DFT results

Calculations on the reaction Ni(CH2CHCH2)(Cp)* + H* → Ni(CH2CHCH2)* + CpH* on Si-terminated NiSi2(111) precovered with 5.2 H per nm² (1.15 nm² cell) with optB88-vdW//rev-vdW-DF2 (remark: the same calculation in rev-vdW-DF2 missed its lab check on clean surfaces' barriers; the barrier may be too high, as the path starts above the reactants' lowest state; the barrier may be too low, as DFT didn't follow the whole path; a lower path may have been missed; DFT didn't follow the whole path) yield an activation barrier from the separately adsorbed reactants of 1.17 eV.
With transition-state theory on r2SCAN+rVV10, we obtain for a single Rh adatom at a close-packed step of Ag(100) (remark: this method missed its lab check on barriers; the adatom is metastable, as it's lower once it enters or rearranges the surface) a rate per path of hopping on the terrace (25 °C) of 0.0025 s⁻¹, a rate per path of hopping on the terrace (100 °C) of 2.8 s⁻¹, a rate per path of hopping on the terrace (250 °C) of 8400 s⁻¹ and a rate per path of hopping on the terrace (400 °C) of 710000 s⁻¹.
With DD-RSH-CAM, we obtain for nitrogen at the selenium position in ordered GeSe₀.₇₅S₀.₂₅ in No. 2 (chemically ordered alloy, 2i site, 3 Ge neighbors, mean bond length 2.56 Å) (remark: may be too deep; a lower state may be missing; this method missed its lab check) a transition level above valence band (0/-1) of 0.16 eV and a transition level below conduction band (0/-1) of 1.26 eV.
With RPBE on rescaled r2SCAN geometries, we obtain for cleavage along a (111) plane doped with Ag at Cu sites in copper (Cu) in No. 225 (Ag coverage 9.04 atoms nm⁻² or 1 per 2 primitive 1×1 cells, no net cell charge, cleavage through a 2.06 Å interlayer gap) (remark: the same calculation in r2SCAN missed its lab check) a change in the relaxed work of separation per Ag atom (its segregation energy from the crystal to the new surface, negative if it embrittles) of -0.41 eV and a relative change in the relaxed work of separation (from the pure crystal's) of -25.6 %.
Calculations on the etch step (*Si)2(*SiI)SiI + Br(g) → (*Si)2SiIBr + *SiI• (Br• breaking the Si-Si dimer bond) on Si(100)-(2×1):I with one I on each dimer atom (surface area of 1.18 nm² per cell) with HSE06-D3(BJ)//r2SCAN+rVV10 with a ωB97M-V cluster correction (remark: r2SCAN+rVV10 missed its lab check on barriers; includes the strain of a crowded layer; semilocal DFT tends to lower or remove radicals' barriers; without the halogen atom's spin-orbit coupling) yield a transition-state energy (relative to the separated reactants) of 0.47 eV.
With harmonic transition-state theory on rev-vdW-DF2, we obtain for the reaction Hf(MeCp)2* → Hf(cyclo[C(CH2)CHCHCHCH])(MeCp)* + H* on Si-terminated HfSi(210) (axes b < c < a) (remark: this method missed its lab check on barriers; an adsorbate's ring lies on the surface, and has nearly left its metal; the barrier may be too low, as DFT didn't follow the whole path) a log10 of the backward rate constant in s⁻¹ (300 °C, per site at unit coverages) of 2.5.
Calculations on the V_Ru–I complex in ruthenium monoaluminide (RuAl) in No. 221 (I with 7 Ru and 7 Al neighbors, one Al leaving its site to form the antisite Al_Ru) with r2SCAN yield a vibrational energy ħω of I in the fixed host (lowest of three modes) of 24 meV, a vibrational energy ħω of I in the fixed host (middle of three modes) of 25 meV and a vibrational energy ħω of I in the fixed host (highest of three modes) of 25 meV.
Calculations on the removal of one surface atom as H2O(g) on SrTiO₃(001) (tetragonal, SrO-terminated), bare before adsorption of 5.0 HF per nm² (surface area of 1.21 nm² per cell) with rev-vdW-DF2//r2SCAN+rVV10 (remark: not checked against measurements; a rebuilt layer, which a real surface needn't reach; an upper bound) yield a removal energy (at the easiest site found, with any ligands taken from the surface) of 1.23 eV.